Calculated properties

Crystal	Symmetry	Theory	Energy offset between the first and second valence bands [eV]
KLa2CuSe4 (potassium lanthanum copper selenide)	Cmcm	r²SCAN+rVV10	0.01
KZn4P3 (potassium zinc phosphide)	R-3m	r2SCAN meta-GGA	0.00
Cs2Ni2PdS4	Fmmm	r²SCAN+rVV10	0.02
TiOF2 (titanium oxydifluoride)	C2221	r²SCAN+rVV10	0.00
KTlGeO4	P21/m	r2SCAN meta-GGA	0.09
TlTeS3	C2/m	r²SCAN+rVV10	0.56
olivine-type Ca2SnS4	-	r²SCAN+rVV10	0.00
Nd2ThS5 (neodymium thorium sulfide)	Pnma	r2SCAN meta-GGA	0.00
NaBi(CO3)2	C2/c	r2SCAN meta-GGA	0.05
Ca2SI2	R-3m	r²SCAN+rVV10	0.00
ZnInAlO4 (zinc indium aluminum oxide)	Cmcm	r2SCAN meta-GGA	0.25
LuBiO3 (lutetium bismuth oxide)	C2/c	r2SCAN meta-GGA	0.00
Ag2SiSe3	P21/c	r2SCAN meta-GGA	0.00
MgNb2O6	Pbcn	r2SCAN meta-GGA	0.00
Ca2CrN3 (calcium chromium nitride)	P-1	r2SCAN meta-GGA	1.08
Li3YSc2Se6 (lithium yttrium scandium selenide)	C2/m	r2SCAN meta-GGA	0.00
Sr2ZnPoO6	C2/m	r2SCAN meta-GGA	0.11
SrCa2WN4 (strontium calcium tungsten nitride)	Pbca	r2SCAN meta-GGA	0.00
Ba3AlHO4	Pnma	r2SCAN meta-GGA	0.00
C2H12N6O6S2Zn	Fdd2	r²SCAN+rVV10	0.00
LiAlO2	P41212	r2SCAN meta-GGA	0.41
hexagonal samaria	P-3m1	r2SCAN meta-GGA	0.27
BaPtS6 (barium platinum sulfide)	P-1	r²SCAN+rVV10	0.06
Na2PaTaN4 (sodium protactinium tantalum nitride)	P2/m	r2SCAN meta-GGA	0.54